When a sheet of Hf2ZrS4Se2 [C2/m] (1 layer) is calculated with PBE+D3(BJ) (remark: doubtful), the CBM effective mass is 0.41 m₀.
We ran PBEsol+D3 on orthorhombic ZnSiN2 [No. 33] (remark: doubtful: it includes the strain energy of another functional's geometry) and found that its formation energy is -0.94 eV/atom.
We ran PBE0@PBE on Ge3Sn2SiN8 [No. 6] and found that its computed energy band gap is 3.27 eV.
When a two-dimensional crystal of WS2 is calculated with r²SCAN, the ionisation energy is 5.88 eV.
We ran PET-OMAD-S (machine-learned potential) on the (010) surface of Bi2Sb2SeTe5 [Cm] (4.3 Å film) and found that its surface energy σ is 0.27 J m⁻².
When TiHfN2 [No. 123] is calculated with rev-vdW-DF2, the computed energy band gap is 0.00 eV.
When an As substitutional on Te (site 2 of 3) in MoWSeTe3 [No. 156] (on 1 of 12 sublattice sites) is calculated with SevenNet-0 (machine-learned potential) (remark: doubtful: it includes the strain energy of another functional's geometry), the substitutional energy is 0.10 eV.
We ran rVV10 on neutral Ti on the Sn site (next to 6 S) in SnTiS3Se [No. 156] (36-atom supercell, referenced to the pure elements) and found that its ΔE_f is -2.38 eV.
When I substituting for S in a sheet of TiS2 (1 in 24) is calculated with GGA-PBE (remark: doubtful), the vacuum work function is 5.49 eV.
When Au2Pd2PtNi3 [No. 42] is calculated with revPBE, the total magnetic moment per atom is 0.32 μB/atom.
When the (100) surface of Ga2AlP3 [I-4m2] (7.7 Å film) is calculated with HSE06@PBE, the ionisation energy is 5.96 eV.
We ran GGA-PBEsol on a Pt substitutional on Au in Ag3Au [No. 187] (11.1% Pt-doped) and found that its electronic DOS in a window of about ±0.4 eV centered on the Fermi energy is 0.306 states/eV per atom.